First-principles data

We ran PBE on monoclinic Hf4Zr4SiCN6 (space group P2/m) (remark: doubtful: the cell and its end members may not have kept one structure) and found that its enthalpy of mixing ΔH_mix from the R-3m end members Hf2Zr2CN3 and Hf2Zr2SiN3 is 108.5 meV atom⁻¹.